Simulation summary

## the reaction Ru(CH3C(CH)C(CH2)CH3)(CO)3* → Ru(CO)3* + CH3C(CH)C(CH2)CH3* on Ru(0001)
rev-vdW-DF2 results
Ru-C bond length in the transition state (breaking bond): 2.80 angstrom
abs(ν_imag) at the TS, rigid slab: 30 1/cm
net Bader charge of the adsorbate at the transition state: -0.78 e
zero-point energy contribution to the forward activation barrier: 0.01 eV